Computed values

the selenium–tungsten neutral-atom pair in isolation (lowest-energy electronic solution found) was studied in scalar-relativistic r2SCAN, where its gap from the lowest to the next electron configuration found with the atoms 0.35 Å apart equals 0.45 eV, its gap from the lowest to the next electron configuration found with the atoms 0.4 Å apart equals 0.32 eV, its gap from the lowest to the next electron configuration found with the atoms 0.45 Å apart equals 0.01 eV, its gap from the lowest to the next electron configuration found with the atoms 0.5 Å apart equals 0.34 eV, its gap from the lowest to the next electron configuration found with the atoms 1.2 Å apart equals 0.69 eV and its gap from the lowest to the next electron configuration found with the atoms 1.3 Å apart equals 0.37 eV.